Heusler GaCu$_{2}$Sc in Fm$\bar{3}$m, relaxed using the r2SCAN functional / HSE06 + Boltzmann transport with a constant relaxation time (remark: the same calculation in r2SCAN missed its lab check on Hall coefficients for a constant mean free path) / normal Hall coefficient at 295 K (low field, negative for n-type conduction): -0.087 ×10⁻¹⁰ m³/C
Bi$_{3}$CuZr$_{5}$ in P6$_{3}$/mcm, relaxed using the r2SCAN functional / r2SCAN + spin-orbit coupling + Boltzmann transport with a constant relaxation time (remark: the same calculation in r2SCAN missed its lab check on Hall coefficients for a constant mean free path; so anisotropic that a polycrystal's value can lie far from the mean) / ordinary low-field Hall coefficient R$_{H}$ for B ∥ a at 295 K (negative for electrons): 4.00 ×10⁻¹⁰ m³/C / ordinary Hall coefficient R$_{0}$ in the low-field limit (T = 295 K, H ∥ c, negative for electrons): -4.44 ×10⁻¹⁰ m³/C / ordinary R$_{H}$ at 295 K (low-field limit, directional average, negative if electron-like): 1.18 ×10⁻¹⁰ m³/C
Be$_{17}$Zr$_{2}$ in R$\bar{3}$m, relaxed using the r2SCAN functional / PBEsol + Boltzmann transport with a constant relaxation time (remark: the same calculation in r2SCAN missed its lab check on Hall coefficients for a constant mean free path) / ordinary low-field Hall coefficient R$_{H}$ for B ∥ a at 295 K (negative for electrons): 1.75 ×10⁻¹⁰ m³/C / ordinary Hall coefficient R$_{0}$ in the low-field limit (T = 295 K, H ∥ c, negative for electrons): 0.797 ×10⁻¹⁰ m³/C / ordinary R$_{H}$ at 295 K (low-field limit, directional average, negative if electron-like): 1.43 ×10⁻¹⁰ m³/C
AlScGe in Cmcm, r2SCAN-optimized geometry with lattice parameters a < c < b / HSE06 + Boltzmann transport with a constant mean free path (remark: the same calculation in r2SCAN missed its lab check; a component's sign depends on the scattering that is assumed) / ordinary low-field Hall coefficient R$_{H}$ for B ∥ a at 295 K (negative for electrons): 2.43 ×10⁻¹⁰ m³/C / low-field ordinary Hall constant at 295 K for a field applied along the b direction (positive if hole-like): -0.321 ×10⁻¹⁰ m³/C / ordinary Hall coefficient R$_{0}$ in the low-field limit (T = 295 K, H ∥ c, negative for electrons): 8.52 ×10⁻¹⁰ m³/C / ordinary R$_{H}$ at 295 K (low-field limit, directional average, negative if electron-like): 3.55 ×10⁻¹⁰ m³/C
In$_{3}$Co in P4$_{2}$/mnm, relaxed using the r2SCAN functional / HSE06 + Boltzmann transport with a constant mean free path (remark: the same calculation in r2SCAN missed its lab check; the mean Hall coefficient's sign depends on the scattering that is assumed) / ordinary low-field Hall coefficient R$_{H}$ for B ∥ a at 295 K (negative for electrons): 9.09 ×10⁻¹⁰ m³/C / ordinary Hall coefficient R$_{0}$ in the low-field limit (T = 295 K, H ∥ c, negative for electrons): -3.16 ×10⁻¹⁰ m³/C / ordinary R$_{H}$ at 295 K (low-field limit, directional average, negative if electron-like): 5.00 ×10⁻¹⁰ m³/C
YAl in Pm-3m, r2SCAN structure / r2SCAN + Boltzmann transport with a constant mean free path (remark: this method missed its lab check) / normal Hall coefficient at 295 K (low field, negative for n-type conduction): -4.34 ×10⁻¹⁰ m³/C
L12 Ir$_{3}$Sc in Pm$\bar{3}$m, relaxed using the r2SCAN functional / PBEsol + Boltzmann transport with a constant relaxation time (remark: the same calculation in r2SCAN missed its lab check on Hall coefficients for a constant mean free path) / normal Hall coefficient at 295 K (low field, negative for n-type conduction): 1.28 ×10⁻¹⁰ m³/C
SnZnBa in P6$_{3}$/mmc, relaxed using the r2SCAN functional / r2SCAN + Boltzmann transport with a constant mean free path (remark: this method missed its lab check; the mean Hall coefficient's sign depends on the scattering that is assumed; the bands' parts of the mean Hall coefficient nearly cancel, so unequal scattering could change even its sign; so anisotropic that a polycrystal's value can lie far from the mean) / ordinary low-field Hall coefficient R$_{H}$ for B ∥ a at 295 K (negative for electrons): -39.6 ×10⁻¹⁰ m³/C / ordinary Hall coefficient R$_{0}$ in the low-field limit (T = 295 K, H ∥ c, negative for electrons): 16.6 ×10⁻¹⁰ m³/C / ordinary R$_{H}$ at 295 K (low-field limit, directional average, negative if electron-like): -20.8 ×10⁻¹⁰ m³/C
silver subfluoride (Ag$_{2}$F), relaxed using the r2SCAN functional / r2SCAN + Boltzmann transport with a constant mean free path (remark: this method missed its lab check; so anisotropic that a polycrystal's value can lie far from the mean) / ordinary low-field Hall coefficient R$_{H}$ for B ∥ a at 295 K (negative for electrons): -1.58 ×10⁻¹⁰ m³/C / ordinary Hall coefficient R$_{0}$ in the low-field limit (T = 295 K, H ∥ c, negative for electrons): -2.72 ×10⁻¹⁰ m³/C / ordinary R$_{H}$ at 295 K (low-field limit, directional average, negative if electron-like): -1.96 ×10⁻¹⁰ m³/C
Pt2Si in I4/mmm, r2SCAN structure / r2SCAN + Boltzmann transport with a constant mean free path (remark: this method missed its lab check; the mean Hall coefficient's sign depends on the scattering that is assumed; the bands' parts of the mean Hall coefficient nearly cancel, so unequal scattering could change even its sign; so anisotropic that a polycrystal's value can lie far from the mean) / ordinary low-field Hall coefficient R$_{H}$ for B ∥ a at 295 K (negative for electrons): -0.301 ×10⁻¹⁰ m³/C / ordinary Hall coefficient R$_{0}$ in the low-field limit (T = 295 K, H ∥ c, negative for electrons): 0.799 ×10⁻¹⁰ m³/C / ordinary R$_{H}$ at 295 K (low-field limit, directional average, negative if electron-like): 0.066 ×10⁻¹⁰ m³/C
In$_{2}$AgNa$_{3}$ in Fd$\bar{3}$m, relaxed using the r2SCAN functional / PBEsol + Boltzmann transport with a constant mean free path (remark: the same calculation in r2SCAN missed its lab check; may not be converged) / normal Hall coefficient at 295 K (low field, negative for n-type conduction): 5.17 ×10⁻¹⁰ m³/C
bcc Cs, relaxed using the r2SCAN functional / HSE06 + Boltzmann transport with a constant mean free path (remark: the same calculation in r2SCAN missed its lab check) / normal Hall coefficient at 295 K (low field, negative for n-type conduction): -7.65 ×10⁻¹⁰ m³/C